DFT results

| Crystal | Space group | Functional | Result |
|---|---|---|---|
| Ta2S5 | C2/m | r2SCAN+rVV10 | calculated electronic band gap 0.70 eV |
| Mn4C3N | P-43m | r2SCAN | elastic shear modulus 62 GPa; tensile modulus 163 GPa |